DFT results

crystal & symmetry & functional & result & lab value \\
\hline
CaTe₄Y₂ & Pnma & r2SCAN & E_f -1.74 eV/atom & - \\
Cd₂STe₃Zn₂ & C2 & r²SCAN's bands fitted to HSE06's (with spin-orbit coupling) & HSE06 band gap of the underlying bands, including spin–orbit coupling 1.62 eV & - \\
Ca₂O₁₀Si₂SnTi & P1̄ & r2SCAN & κL along a at 300 K (BTE, r2SCAN) 2.97 W/m·K; r2SCAN lattice thermal conductivity κL in the b direction at 300 K from the phonon Boltzmann equation 3.01 W/m·K; phonon thermal conductivity along the c axis at 300 K from r2SCAN Boltzmann transport calculations 2.19 W/m·K; cutoff MFP giving half of the total lattice thermal conductivity at 300 K by the BTE with the r2SCAN meta-GGA 7.0 nm; directionally averaged lattice thermal conductivity κl at 300 K for a monoisotopic composition (Peierls–Boltzmann equation, r2SCAN) 2.85 W/m·K; four-phonon contribution to the total scattering rate of heat-carrying phonons at 300 K (BTE, r2SCAN) 17.0 % & - \\
Cu2InGaS4 & I-42m & r²SCANh & computed energy band gap 1.30 eV & - \\
MgCN₂ (magnesium carbodiimide) & R3̄m & r2SCAN & net magnetization 0.00 μB/atom & - \\
Sc5O5N & C2/m & r2SCAN & G 117 GPa; E-modulus 288 GPa & - \\
MoSiZr (112) & Pnma & r2SCAN & work function Φ 4.15 eV & - \\
Ga₂MgZr₂ (111) & P4/mbm & r2SCAN & work function Φ 4.10 eV & - \\
Mg₂SSe & P4̄m2 & TASK & computed TASK lowest direct band gap minus fundamental band gap 0.05 eV & - \\
Mg₅O₆V & C2/m & Boltzmann equation in r²SCAN+U & mean phonon Γ/ω at 300 K (r2SCAN+U BTE) 0.68 % & - \\
As₂CdSn₂ & I4₁/amd & r2SCAN & incompressibility 51 GPa & - \\
GeTe (germanium(II) telluride) & Cmcm & r²SCAN+D4 & incompressibility 25 GPa & GeTe (R3m): bulk modulus = 49.9 GPa \\
BiO₇Y₃ & Cmcm & HSE06 & net magnetization 0.00 μB/atom & - \\
CsNO₃ (caesium nitrate) & Pmmn & r2SCAN & net magnetization 0.00 μB/atom & - \\
CoO₈V₂Zn₂ & Cmce & r²SCAN+U & G 56 GPa; E-modulus 146 GPa & - \\
Br₃InMg & Pnma & DD-RSH-CAM with spin-orbit coupling & computed energy band gap 3.03 eV & - \\